Relaxed structures from a DFT study of Cp adsorbed on Si-terminated HfSi(210) (axes b < c < a)

They can include metastable forms and reference structures, such as a clean host or a free molecule. Learned potentials proposed many of the starting structures, and made any amorphous part.

A slab (C5H5Hf24Si24), relaxed in rev-vdW-DF2 with the first 20 atoms held:
58
Lattice="11.48 0 0 -4.7718 9.3161 0 0 0 22.5" pbc="T T F"
Si 0.788 1.233 6
Si 4.815 4.577 6
Si -1.598 5.891 6
Si 2.429 9.235 6
Hf 9.566 1.217 6.156
Hf 3.223 2.393 6.156
Hf 7.18 5.875 6.156
Hf 0.837 7.051 6.156
Hf 6.514 2.595 6.669
Hf 0.172 3.771 6.669
Hf 4.129 7.253 6.669
Hf -2.214 8.428 6.669
Si 4.923 0.411 6.825
Si 8.95 3.754 6.825
Si 2.537 5.069 6.825
Si 6.564 8.412 6.825
Si 2.329 3.303 8.543
Si 7.395 4.618 8.543
Si -0.057 7.961 8.543
Si 5.009 9.276 8.543
Hf 2.303 9.269 8.735
Hf 0.745 1.11 8.753
Hf 4.696 4.594 8.778
Hf -1.646 5.774 8.757
Hf 4.028 1.339 9.209
Hf 9.185 2.482 9.224
Hf 1.645 6.007 9.233
Si 0.08 3.767 9.34
Hf 6.795 7.141 9.261
Si -2.311 8.413 9.345
Si 4.076 7.184 9.355
Si 6.48 2.497 9.485
Hf 2.256 3.35 11.168
Hf 7.375 4.555 11.196
Hf -0.15 8 11.174
Hf 5.007 9.195 11.186
Si 2.562 7.99 11.287
Si -0.135 2.096 11.35
Si 4.982 3.321 11.396
Si -2.527 6.744 11.371
Hf 1.577 0.09 11.61
Hf -0.78 4.759 11.613
Hf 4.367 5.903 11.618
Si 3.923 1.226 11.96
Si 9.069 2.604 11.951
Si 1.622 5.878 12.054
Si 6.655 7.204 12.08
Hf 6.737 1.173 12.221
H 2.842 8.13 14.268
C 2.458 9.145 14.334
C 5.862 0.195 14.373
C 8.009 1.01 14.422
H 0.246 8.826 14.364
H 9.094 1.054 14.466
C 5.791 1.615 14.484
C 7.119 2.12 14.509
H 4.886 2.208 14.577
H 7.404 3.162 14.621

A slab (C5H5Hf24Si24), relaxed in rev-vdW-DF2 with the first 20 atoms held:
58
Lattice="11.48 0 0 -4.7718 9.3161 0 0 0 22.5" pbc="T T F"
Si 0.788 1.233 6
Si 4.815 4.577 6
Si -1.598 5.891 6
Si 2.429 9.235 6
Hf 9.566 1.217 6.156
Hf 3.223 2.393 6.156
Hf 7.18 5.875 6.156
Hf 0.837 7.051 6.156
Hf 6.514 2.595 6.669
Hf 0.172 3.771 6.669
Hf 4.129 7.253 6.669
Hf -2.214 8.428 6.669
Si 4.923 0.411 6.825
Si 8.95 3.754 6.825
Si 2.537 5.069 6.825
Si 6.564 8.412 6.825
Si 2.329 3.303 8.543
Si 7.395 4.618 8.543
Si -0.057 7.961 8.543
Si 5.009 9.276 8.543
Hf 2.303 9.27 8.735
Hf 0.745 1.11 8.753
Hf 4.696 4.595 8.778
Hf -1.646 5.774 8.757
Hf 4.028 1.339 9.208
Hf 9.186 2.482 9.224
Hf 1.646 6.007 9.233
Si 0.08 3.767 9.34
Hf 6.795 7.141 9.261
Si -2.311 8.413 9.346
Si 4.076 7.184 9.354
Si 6.48 2.497 9.484
Hf 2.256 3.35 11.168
Hf 7.374 4.556 11.197
Hf -0.149 8 11.175
Hf 5.008 9.194 11.186
Si 2.563 7.99 11.286
Si -0.135 2.096 11.352
Si 4.982 3.321 11.396
Si -2.527 6.744 11.371
Hf 1.578 0.09 11.611
Hf -0.779 4.76 11.613
Hf 4.367 5.903 11.618
Si 3.924 1.225 11.957
Si 9.069 2.606 11.951
Si 1.623 5.878 12.055
Si 6.655 7.204 12.08
Hf 6.738 1.176 12.22
C 5.961 0.091 14.345
H 3.105 8.255 14.271
H 0.437 8.621 14.318
C 2.595 9.213 14.333
C 7.989 1.165 14.449
H 9.059 1.342 14.515
C 5.715 1.489 14.471
C 6.97 2.155 14.521
H 4.743 1.964 14.567
H 7.123 3.225 14.637

A slab (C5H5Hf24Si24), relaxed in rev-vdW-DF2 with the first 20 atoms held:
58
Lattice="11.48 0 0 -4.7718 9.3161 0 0 0 22.5" pbc="T T F"
Si 0.788 1.233 6
Si 4.815 4.577 6
Si -1.598 5.891 6
Si 2.429 9.235 6
Hf 9.566 1.217 6.156
Hf 3.223 2.393 6.156
Hf 7.18 5.875 6.156
Hf 0.837 7.051 6.156
Hf 6.514 2.595 6.669
Hf 0.172 3.771 6.669
Hf 4.129 7.253 6.669
Hf -2.214 8.428 6.669
Si 4.923 0.411 6.825
Si 8.95 3.754 6.825
Si 2.537 5.069 6.825
Si 6.564 8.412 6.825
Si 2.329 3.303 8.543
Si 7.395 4.618 8.543
Si -0.057 7.961 8.543
Si 5.009 9.276 8.543
Hf 0.734 1.115 8.743
Hf 4.691 4.616 8.745
Hf -1.659 5.787 8.788
Hf 2.306 9.268 8.75
Hf 4.034 1.351 9.213
Hf 9.194 2.486 9.242
Hf 6.793 7.141 9.212
Si 6.464 2.526 9.343
Hf 1.642 6 9.252
Si 4.06 7.183 9.349
Si 0.083 3.77 9.353
Si -2.318 8.463 9.479
Hf 2.257 3.352 11.179
Hf 7.389 4.535 11.174
Hf -0.124 7.984 11.196
Hf 4.988 9.181 11.179
Si -0.138 2.066 11.295
Si 4.973 3.32 11.351
Si -2.517 6.76 11.399
Si 2.575 7.983 11.371
Hf 6.761 1.247 11.609
Hf -0.789 4.751 11.623
Hf 4.345 5.886 11.604
Si 4.052 1.187 11.947
Si 6.635 7.13 11.956
Si 9.069 2.539 12.059
Si 1.607 5.852 12.074
Hf 1.536 0.116 12.235
H 0.406 2.331 14.302
H 5.846 9.272 14.344
C 0.216 0.104 14.368
C 0.883 1.356 14.357
C 2.276 1.115 14.463
H 3.048 1.877 14.527
C -3.567 8.4 14.48
C -2.292 9.025 14.526
H -3.752 7.333 14.568
H -1.335 8.52 14.631
